Calculated properties

* pristine Ni(111), ordered monolayer of the phosphonic acid C18H39O3P (R-PO(OH)2 → RPO3* + H2, R = octadecyl), Γ = 4.81 molecules nm⁻², 1/cell: rev-vdW-DF2 (remark: not checked against measurements; uncertain by about 0.2 μB) change in the ferromagnetic slab's spin moment on coating 0.7 μB per molecule